DFT results

AgAlSe2 (silver aluminium selenide) (P-4m2) by r2SCAN+rVV10 and r2SCAN (remark: signs depend on the cell's orientation) -> e15 -0.14 C/m², e31 -0.14 C/m²
K2GeF6 (potassium hexafluorogermanate) (P6_3mc) by r2SCAN (remark: signs depend on the cell's orientation) -> e15 0.03 C/m², e31 0.12 C/m², e33 0.12 C/m²
Li2CoSiO4 (lithium cobalt silicate) (Pna2_1) by r2SCAN+U and HSE06 (remark: signs depend on the cell's orientation) -> e15 0.26 C/m², e24 0.26 C/m², e31 0.39 C/m², e32 0.35 C/m², e33 -0.90 C/m²
CaP (calcium monophosphide) (P-62m) by r2SCAN (remark: signs depend on the cell's orientation) -> e11 -0.09 C/m²
SiP2Se6 (R3) by r2SCAN+rVV10 and r2SCAN (remark: signs depend on the cell's orientation) -> e11 0.02 C/m², e14 -0.04 C/m², e15 0.03 C/m², e22 -0.15 C/m², e31 -0.02 C/m², e33 0.02 C/m²
SrCaAs2 (P-62m) by r2SCAN+rVV10 and r2SCAN (remark: signs depend on the cell's orientation) -> e11 -0.11 C/m²
BaAu2GeSe2S2 (C2) by r2SCAN+rVV10 and r2SCAN (remark: signs depend on the cell's orientation) -> e14 0.12 C/m², e16 0.07 C/m², e21 -0.12 C/m², e22 -0.08 C/m², e23 0.10 C/m², e25 0.11 C/m²
MoO3 (molybdenum(VI) oxide) (Pc) by r2SCAN (remark: signs depend on the cell's orientation) -> e11 -1.94 C/m², e12 -1.07 C/m², e13 2.24 C/m², e15 -0.06 C/m², e24 -0.17 C/m², e26 -3.77 C/m²
SrMgH4 (Cmc2_1) by r2SCAN (remark: signs depend on the cell's orientation) -> e15 -0.08 C/m², e24 0.18 C/m², e31 0.24 C/m², e32 -0.02 C/m², e33 -0.74 C/m²
In2AlF9 (P321) by r2SCAN (remark: signs depend on the cell's orientation) -> e11 -0.28 C/m², e14 0.19 C/m²
Cu3VO6 (Cmc2_1) by r2SCAN and HSE06 (remark: signs depend on the cell's orientation) -> e15 -0.06 C/m², e24 -0.10 C/m², e31 0.68 C/m², e32 -0.04 C/m², e33 -0.19 C/m²
Ag2InAsS4 (P1) by r2SCAN (remark: signs depend on the cell's orientation) -> e31 0.66 C/m², e32 -0.25 C/m², e33 -0.01 C/m², e34 0.34 C/m², e35 0.60 C/m², e36 0.07 C/m²